{"compound": "NiCl2(10-14)", "system": "reaction Ni(THF)* + THF(g) → Ni(THF)2* at a top Ni atom (originally bonded to 5 Cl), 1.44 nm² cell", "method": "HSE06-D3(BJ)//r²SCAN+rVV10", "remark": "not checked against measurements", "ligand uptake energy (negative = exothermic) [eV]": 0.08}
{"compound": "AlH dissociation step on Al-terminated Al3Ti(110) (AlH(a) → Al(a) + H(a))", "method": "harmonic transition-state theory on RPBE//rev-vdW-DF2", "log10 of the forward rate coefficient in s⁻¹ at 200 °C": 6.5, "log10 of the forward rate coefficient in s⁻¹ at 300 °C": 7.6, "log10 of the forward rate coefficient in s⁻¹ at 400 °C": 8.4, "log10 k_b (s⁻¹ per site, unit coverages) at 300 °C": 8.9}
{"compound": "amorphous Al2O3 on amorphous InGa3Zn2O8", "system": "O atom (bonded to 3 Al at 1.75 to 1.96 Å; 2.3 Å from the defect's centre; 5.4 Å into the amorphous Al2O3 from the interface) at an O vacancy (charge +2; 5.2 Å into the amorphous Al2O3 from the interface) in a stack", "method": "HSE06 ΔSCF", "remark": "atoms' shifts narrowly missed their lab check; one small model of the interface; includes this model's interface dipole", "O 1s core-level shift with respect to the mean binding energy in the interior of a-InGa3Zn2O8 without the defect [eV]": 1.05}
{"compound": "bare Ir(111)", "system": "surface Ir atom (bonded to H and 9 Ir, and to Al of the adsorbate; 0.1 Å above the adsorbate-free surface's top heavy atom) beside reacted AlHMe2 (split into CH3Al (on Ir), H (on Ir) and CH3 (on Ir)), coverage 0.98 per nm²", "method": "r²SCAN on r²SCAN+rVV10 geometries", "remark": "other products may be lower", "ground-state Bader charge of Ir [e]": -0.28, "Bader charge on core-ionised Ir, counting the hole's positive charge [e]": -0.41}
{"compound": "B1 magnesia", "system": "tin incorporated on the magnesium sublattice (SnMg), using elemental reference phases for the atomic chemical potentials", "method": "HSE", "remark": "not checked against measurements", "defect formation energy E^f for a mid-gap Fermi level [eV]": 4.77, "thermodynamically stable charge state at E_F = E_VBM + E_g/2 [e]": 2, "formation energy E_f of the defect with charge +2 for a Fermi level at the top of the valence band [eV]": -1.77, "formation energy E_f of the defect with charge 0 for a Fermi level at the top of the valence band [eV]": 7.16}
{"compound": "amorphous mixed oxide of indium, gallium and zinc in the atomic proportions 1:2:1", "system": "O atom (bonded to 1 In, 1 Ga and 1 Zn at 1.86 to 2.24 Å), sample 3, generated by quenching, no defect introduced", "method": "HSE06 on r²SCAN geometries", "remark": "such values missed their lab check; a learned potential made the glass", "¹⁷O quadrupolar coupling constant C_Q [MHz]": 5.12}
{"compound": "the Al adatom on Al-terminated CsCl-type OsAl(111)", "system": "ideal cut, lowest-energy termination", "method": "GGA-PBEsol", "remark": "the same calculation in r2SCAN missed its lab check on pure metals' adatoms; this ideal face wouldn't be stable in equilibrium", "activation energy for migration [eV]": 0.93}
{"compound": "the reaction SiHI* → SiI* + H* on Si-terminated NbSi2(10-12)", "method": "harmonic transition-state theory on RPBE//rev-vdW-DF2", "remark": "a pose with a barely broken bond is lower", "log10 k_b (s⁻¹ per site, unit coverages) at 300 °C": 9.3}
{"compound": "freestanding 2H-phase MoS2 monolayer with one Mo atom replaced by S under 4% in-plane biaxial tension", "method": "rev-vdW-DF2", "remark": "not checked against measurements", "formation energy when neutral (from α-S and bcc Mo) [eV]": 5.07, "neutral defect formation energy (Mo-rich) [eV]": 6.34, "neutral defect formation energy (S-rich) [eV]": 2.53}
{"compound": "calcium-doped HfO2 in the polar Pca2_1 phase, Ca on 3.12% of cation sites with compensating V_O on 1.56% of O sites", "system": "(001) epitaxial film, biaxial strain of -3%, alloy modelled by one Hf31CaO63 SQS, spatially uniform switching by oxygen transit through the metal planes, via Pbcm", "method": "LDA", "remark": "not checked against measurements", "ferroelectric switching barrier [meV per formula unit]": 127.6, "relative energy of the reversed state (initial state = 0, dopants not redistributed) [meV per formula unit]": -0.2, "ferroelectric polarization P_s along c, half of the total reversal 2P_s [μC cm⁻²]": 66.1}
{"compound": "Ge-H hydrolysis of GeH(GeH3)2-H by H2O (Ge cluster model, aqueous)", "system": "direct pathway with no adduct intermediate, in pure water, 3 extra water molecules treated explicitly", "method": "DLPNO-CCSD(T)/CBS//B3LYP-D4 plus ωB97M-V/SMD solvation", "remark": "this method missed its lab check", "ΔG(separated reactants → reactant complex) at 25 °C [kJ mol⁻¹]": 24.5, "Gibbs energy of the activated complex minus that of the isolated reactants at 25 °C (Ge–O formation and Ge–H rupture with 4-fold hydrogen transfer) [kJ mol⁻¹]": 211.9, "G_rel of the product complex (25 °C, reference: infinitely separated reactants) [kJ mol⁻¹]": 26.4}
{"compound": "amorphous mixed oxide of indium, gallium and zinc in the atomic proportions 2:1:2", "system": "Zn atom (neighbours O at 1.91, 1.94 and 1.96 Å; nearest metal Zn at 2.82 Å; 1.89 Å from the defect) at an O vacancy (charge +1; the missing O was bonded to 2 In and 2 Zn; nearest metals Zn at 1.8 Å, Zn at 1.9 Å, In at 2.2 Å, In at 2.6 Å and Ga at 3.3 Å)", "method": "HSE06 on r²SCAN geometries", "remark": "a learned potential made the glass; it may ionize in a larger cell; this form is never the stable one in HSE06", "s-orbital spin population in the atom's PAW sphere [electrons]": 0.038, "p component of the local spin magnetization in the PAW sphere [electrons]": 0.042, "on-site d spin population (PAW sphere) [electrons]": 0.010}
{"compound": "interstitial B at the Σ3 (111)[1-10] symmetric tilt grain boundary in CsCl-type RhAl", "system": "most stable interstitial site, one solute atom per 0.61 nm²", "method": "r²SCAN", "remark": "not checked against measurements", "segregation energy, E_seg, with the solute at an interstitial site in bulk RhAl as reference (negative for attraction) [eV]": -3.38}
{"compound": "polar orthorhombic (Pca21) ZrO2 with Al on 6.25% of the cation sites and compensating vacancies on 1.56% of the O sites", "system": "(001) film at 0% biaxial strain, one quasi-random Zr30Al2O63 cell, uniform polarization reversal with the polar and spacer layers swapping roles", "method": "HSE06 on r²SCAN+rVV10 geometries", "computed VBM–CBM gap (at the transition state) [eV]": 5.11}
{"compound": "O⁻ formation from gaseous WOS by electron-induced ion-pair dissociation, leaving WS⁺", "method": "CCSD(T)//ωB97X-D3(BJ)", "remark": "not checked against measurements; some of this molecule's thresholds have a large triples correction; a ground state's spin is unsure", "thermochemical threshold at 0 K [eV]": 13.11}
{"compound": "pristine Co(0001)", "system": "surface Co atom (bonded to 2 H and 9 Co; 0.1 Å above the adsorbate-free surface's top heavy atom) beside reacted Si2H6 (split into H4Si2 (on Co) and 2 × H (on Co)), adsorbed at a surface density of 1.19 × 10¹⁴ per cm²", "method": "PBEsol ΔSCF on r²SCAN+rVV10 geometries", "remark": "its lab check passed, but had no case like this; its calibration, in a metal, may not carry over; other products may be lower; about the mean of a spin-split line", "Co 2p3/2 binding energy (referenced to the Fermi level, calibrated to one measured line) [eV]": 778.18}
{"compound": "3C-SiC", "space_group": "F-43m", "system": "Na on Si's site, neutral, 3 unpaired electrons, 1e20 defects/cm³", "method": "PBEsol (partly with r²SCAN force constants) + T-matrix and Boltzmann transport", "remark": "the same calculation in r2SCAN missed its lab check; leaves out scattering by the defect's spin or reorientation; the change in the bonds probably reaches beyond the atoms calculated; from a small supercell, whose images affect the defect strongly", "avg. phonon-defect scattering rate (ΔM only, f = 2 THz) [ns⁻¹]": 0.0025, "avg. phonon-defect scattering rate (ΔM only, f = 3 THz) [ns⁻¹]": 0.013, "avg. phonon-defect scattering rate (ΔM only, f = 4 THz) [ns⁻¹]": 0.047, "avg. phonon-defect scattering rate (ΔM only, f = 6 THz) [ns⁻¹]": 0.31, "avg. phonon-defect scattering rate (ΔM only, f = 8 THz) [ns⁻¹]": 1.7, "avg. phonon-defect scattering rate (ΔM only, f = 12 THz) [ns⁻¹]": 7.7}
{"compound": "monoclinic hafnia", "space_group": "P21/c, monoclinic", "system": "complex formed by nitrogen in an interstitial position and silicon incorporated on the hafnium sublattice (N_i–Si_Hf), charge +3, atom: N with 3 O at 1.37 to 1.44 Å, 1 Si at 1.87 Å and 1 Hf at 2.76 Å, part of the defect", "method": "r²SCAN", "ground-state Bader charge of N [e]": 0.23}
{"compound": "wurtzite ZnO with 4.17% Na on the cation sublattice compensated by V_O on 2.08% of O sites", "system": "σ = 0, monodomain, single SQS configuration, Zn46Na2O47", "method": "r²SCAN+rVV10", "clamped-ion piezoelectric coefficient e33 [C/m2]": -0.60, "ion-relaxation contribution to e33 [C/m2]": 1.92, "clamped-ion elastic stiffness constant c33 [GPa]": 291}
{"compound": "sandwich of non-crystalline SiO2 between ruthenium (0001) slabs enriched in oxygen by 1.1 atoms per nm²", "system": "Si atom (bonded to 3 O at 1.65 to 1.73 Å and 1 Ru at 2.34 Å; 2.1 Å into the amorphous SiO2 from the electrode's outer plane) in a stack", "method": "r²SCAN ΔSCF", "remark": "atoms' shifts narrowly missed their lab check; one small model of the interface; the oxide's binding energies are probably too high", "Si 2p binding energy relative to the Fermi level, calibrated to one measured line [eV]": 101.87}
{"compound": "the gas-phase dissociative ionization e⁻ + BF(NH2) → B(NH2)⁺ + F + 2 e⁻", "method": "B2GP-PLYP-D3(BJ)//ωB97X-D3(BJ)", "remark": "not checked against measurements", "thermochemical threshold at 0 K [eV]": 14.48}
{"compound": "ScAlGe", "space_group": "Cmcm, orthorhombic", "system": "crystal structure from r2SCAN, cell edges a, c, b in order of increasing length", "method": "r²SCAN", "average Fermi velocity [×10⁵ m/s]": 6.61}
{"compound": "wurtzite indium(III) nitride", "space_group": "P63mc, hexagonal", "system": "vanadium incorporated on the indium sublattice, Δμ_V = -2.51 eV, Δμ_In = 0 eV, relative to the elemental phases", "method": "r²SCAN with HSE06 band edges + a hydrogenic model with r²SCAN's band mass", "remark": "an unsure finite-size correction; not checked against measurements", "formation energy E_f of the defect with charge +1 for a Fermi level at the top of the valence band [eV]": -1.42, "formation energy E_f of the defect with charge 0 for a Fermi level at the top of the valence band [eV]": -0.75}
{"compound": "gas-phase reaction Cu(hfac)(cod) → Cu(hfac) + cod", "system": "cod: 1,5-cyclooctadiene, hfac: hexafluoroacetylacetonate", "method": "a collision-limit estimate on ωB97M-V//PBE0-D3(BJ) with Lindemann falloff", "remark": "not checked against measurements", "log k upper limit (base 10, k in s⁻¹) at 300 °C and 100 Pa N2": 3.7}
{"compound": "polar tetragonal (P4mm) PbTiO3(001) slab between the (001) faces of two short-circuited platinum electrodes", "system": "17 cation planes thick, ending in TiO2, at -2% biaxial strain, fcc Pt strained to fit the film, abrupt single-domain model, planes counted from the interface that the polarization points away from", "method": "r²SCAN+rVV10", "remark": "not checked against measurements", "plane-resolved DOS at E = E_F in cation plane no. 7 [per eV per cation]": 4.1e-07, "plane-resolved DOS at E = E_F in cation plane no. 8 [per eV per cation]": 1.1e-07, "plane-resolved DOS at E = E_F in cation plane no. 9 [per eV per cation]": 1.2e-07, "plane-resolved DOS at E = E_F in cation plane no. 10 [per eV per cation]": 3.4e-07, "plane-resolved DOS at E = E_F in cation plane no. 11 [per eV per cation]": 2.6e-06, "plane-resolved DOS at E = E_F in cation plane no. 12 [per eV per cation]": 8.3e-06}
{"compound": "diamond-structure Si (Fd-3m) in which Ge replaces 1.85% of the atoms (N_Ge = 9.2×10²⁰ cm⁻³)", "system": "periodically doped with neutral impurities, r2SCAN cell parameters from before doping, excluding SOC", "method": "LAK on r²SCAN geometries", "remark": "not checked against measurements", "electron–dopant scattering potential (rms matrix element × cell volume) for states 1.09 Å⁻¹ apart and 0.14 eV from the band edge [eV Å³]": 9}
{"compound": "c-silicon", "system": "complex formed by chromium in an interstitial position and boron at a substitutional site (Cr_i–B_Si), charge +1, spin 2, about Cs symmetry, nucleus: Si with 4 Si at 2.36 to 2.42 Å and 1 Cr at 2.82 Å, 2.82 Å from the atom with the most spin, mean of 2 alike", "method": "HSE", "remark": "the isotropic part lacks core polarization", "weakest principal silicon-29 hyperfine coupling [MHz]": -1.29, "²⁹Si hyperfine parameter A_2 (principal values ordered by magnitude) [MHz]": -2.06, "²⁹Si A-tensor eigenvalue of greatest magnitude [MHz]": -6.40}
{"compound": "the gas-phase dissociative ionization e⁻ + ZnMe(SiMe3) → Zn(SiMe3) + CH3⁺ + 2 e⁻", "method": "r²SCAN-D4//ωB97X-D3(BJ)", "remark": "not checked against measurements", "thermochemical threshold at 0 K [eV]": 12.91}
{"compound": "Au at the Cu(111)/TiN(111) coincidence interface with N-terminated TiN", "system": "solute on an Cu site, 0.8 Å from the interface, 0.66 nm²/solute, 4:3 matched surface cells, rotated 30°, TiN strained by -2.4%/-2.4%", "method": "r²SCAN", "remark": "not checked against measurements; an idealized interface, with no sites tried inside the TiN", "segregation energy relative to a substitutional site in bulk Cu (negative = favorable segregation) [eV]": 0.78}
{"compound": "amorphous mixed oxide of indium, gallium and zinc in the atomic proportions 4:2:3", "system": "metal with a share of the trapped electrons at an O vacancy (charge 0)", "method": "r²SCAN", "remark": "such values missed their lab check, which had only other elements; a learned potential made the glass; some sites may ionize in a larger cell; some sites include a lasting rearrangement of the glass", "unsigned ¹¹⁵In QCC (C_Q), avg. of 21 In sites [MHz]": 233, "smallest absolute ¹¹⁵In quadrupole coupling constant C_Q among 21 sites where the atom is In [MHz]": 85, "¹¹⁵In C_Q magnitude (max. of 21 In sites) [MHz]": 453, "standard deviation (1σ) of the magnitude of the ¹¹⁵In quadrupolar coupling constant C_Q over 21 In sites [MHz]": 92, "unsigned ¹¹⁵In QCC (C_Q), avg. of the 3 sites with In–O CN of 3 [MHz]": 308, "unsigned ¹¹⁵In QCC (C_Q), avg. of the 11 sites with In–O CN of 4 [MHz]": 251}
{"compound": "bare TiN(100) vs. amorphous SiO2 (4.1 OH nm⁻²)", "system": "initial uptake of Mo(C6H6)2 after the inhibitor (dimethylamino)trimethylsilane (100 Pa; a layer with a one-molecule gap in each cell wherever it stays), P_prec = 10 Pa", "method": "transition-state theory on optB88-vdW//r²SCAN+rVV10 (no better than guessing on published processes)", "remark": "r2SCAN+rVV10 missed its lab check on sticking probabilities; first steps on ideal surfaces, not a film's selectivity; one patch of a glass that a learned potential made; the limits are for a further step that takes 1 s or no time; the slab has a lower form; this approach missed its lab check on selectivity; uptake on SiO2 is rough", "log₁₀ of uptake rate on TiN(100) over SiO2 (lower limit, 250 °C)": 9.1, "upper limit of log10 of the uptake rate on TiN(100) over that on SiO2 at 250 °C": 10.2}
{"compound": "pristine Rh(111)", "system": "surface Rh atom (bonded to 9 Rh, and to Sn of the adsorbate; level with the adsorbate-free surface's top heavy atom) beside reacted Sn(NMe2)4 (split into C6H18N3Sn (on Rh) and C2H6N (on Rh)), adsorbed at a surface density of 1.01 × 10¹⁴ per cm²", "method": "RPBE ΔSCF on r²SCAN+rVV10 geometries", "remark": "its lab check passed, but had no case like this; other products may be lower", "Rh 3d5/2 binding energy (referenced to the Fermi level, calibrated to one measured line) [eV]": 307.00, "Rh 3d5/2 relative binding energy (substrate line set to zero) [eV]": -0.22}